DFT results

Compound & Case & Functional & Remark & Result \\
\hline
F-43m GaAs host with mercury incorporated at 3.12% of the gallium lattice positions (6.9×10²⁰ cm⁻³) & regularly spaced neutral dopants, constrained to the pristine r2SCAN cell, no SO coupling & r²SCAN & the same calculation in HSE06 missed its lab check & calculated doping-induced change in the separation of the host-like conduction and valence band edges -0.106 eV \\
InSb (F-43m) with Bi on 3.12% of the Sb sites (4.5×10²⁰ cm⁻³) & periodic array of neutral dopants, at the undoped r2SCAN+rVV10 lattice, no spin-orbit coupling & r²SCAN & the same calculation in HSE06 missed its lab check & calculated doping-induced change in the separation of the host-like conduction and valence band edges -0.040 eV \\
4H-SiC (P63mc) doped with vanadium to 1.3×10²¹ cm⁻³ (2.78% of the carbon sites) & periodic dopant array (neutral), hexagonal site, first shell 4 Si, lattice not relaxed for doping (undoped r2SCAN), Cs point group at the site, without SOC & HSE06 on r2SCAN geometries & not checked against measurements; another form is close in energy, and other methods may prefer it; other states lie between the host-like edges & calculated doping-induced change in the separation of the host-like conduction and valence band edges 0.094 eV; calculated bandgap from the top of the filled bands to the bottom of the empty bands in the doped cell, on the sampled k-mesh 1.215 eV \\
GaSb (F-43m) with 6.25% of the Ga atoms replaced by Ge (1.1×10²¹ cm⁻³) & without spin-orbit coupling, r2SCAN+rVV10 cell size and shape kept as before doping, periodically spaced neutral dopants & LAK on r2SCAN geometries & the same calculation in HSE06 missed its lab check & calculated doping-induced change in the separation of the host-like conduction and valence band edges -0.234 eV \\
F-43m GaP host with beryllium incorporated at 1.56% of the gallium lattice positions (3.9×10²⁰ cm⁻³) & regularly spaced neutral dopants, constrained to the pristine r2SCAN cell, no SO coupling & r²SCAN & the same calculation in HSE06 missed its lab check & calculated doping-induced change in the separation of the host-like conduction and valence band edges -0.003 eV \\
F-43m InSb host with tellurium incorporated at 3.12% of the antimony lattice positions (4.5×10²⁰ cm⁻³) & without spin-orbit coupling, r2SCAN+rVV10 cell size and shape kept as before doping, periodically spaced neutral dopants & r²SCAN & the same calculation in HSE06 missed its lab check & calculated doping-induced change in the separation of the host-like conduction and valence band edges -0.004 eV \\